At the r²SCAN level, a neutral Se monovacancy in YCuSe2 in P3m1 shows a change of the net moment by a vacancy of 0.00 μB.